OFR2 run on tetragonal ordered SrS₀.₅Se₀.₅ (P4/mmm) finished: calculated smallest direct gap = 2.420 eV
hybrid DFT (HSE06) run on orthorhombic ordered Mg₀.₅Cd₀.₅O (Pmmn) finished: calculated smallest direct gap = 2.970 eV
hybrid DFT (HSE06) run on trigonal H₆IrKPb (P3m1) finished: calculated smallest direct gap = 3.144 eV
hybrid DFT (HSE06) run on tetragonal Br₄HgLi₂ (I-42m) finished: calculated smallest direct gap = 3.484 eV
HSE06+D3(BJ) run on triclinic C₂ClNO (P-1), at a pressure of 1.5 GPa finished: calculated smallest direct gap = 4.832 eV
GW (G0W0@r²SCAN) run on rhombohedral GaIn₂LaO₆ (R-3) finished: calculated smallest direct gap = 4.257 eV
SOGGA run on orthorhombic CdSeTeZn (Pmm2), +3% equibiaxial strain in (001), other strain components zero finished: calculated smallest direct gap = 0.446 eV
M05 run on cubic O₅SiSr₃ (P-43m) finished: calculated smallest direct gap = 5.713 eV